DFT results

PBEsol run on S impurity at the Σ5 (310)[001] symmetric tilt grain boundary in face-centered cubic Au, solute concentration at the boundary of 1 atom/0.54 nm² (remark: the same calculation in r2SCAN missed its lab check) finished: segregation energy from a substitutional site in bulk Au (negative if bound) (most stable site) = -0.96 eV